Simulation summary

PtSiS in P213 / HSE06 with spin-orbit coupling where it matters, at 300 K / m*_DOS,e (HSE06) 6.17 mₑ
Cd₃I₅Cl in P31m, no. 157 / HSE06 with spin-orbit coupling where it matters, at 300 K / m*_DOS,e (HSE06) 1.84 mₑ
Cu₂ZnGaSi₂P₃S₃ in P2, no. 3 / HSE06 with spin-orbit coupling where it matters, at 300 K / m*_DOS,e (HSE06) 0.49 mₑ
SiBAs in Imm2 / HSE06 with spin-orbit coupling where it matters, at 300 K / m*_DOS,e (HSE06) 1.18 mₑ
GaAlGe₂Si₄Te₂ in R3m, no. 160 / HSE06 with spin-orbit coupling where it matters, at 300 K / m*_DOS,e (HSE06) 1.83 mₑ
ZnGa₂SnP₄ in I-42m, no. 121 / HSE06 with spin-orbit coupling where it matters, at 300 K / m*_DOS,e (HSE06) 0.99 mₑ
SiP in P-3m1, no. 164 / HSE06 with spin-orbit coupling where it matters, at 300 K / m*_DOS,e (HSE06) 1.07 mₑ
P₄S₆ in F-43m, no. 216 / HSE06 with spin-orbit coupling where it matters, at 300 K / m*_DOS,e (HSE06) 1.88 mₑ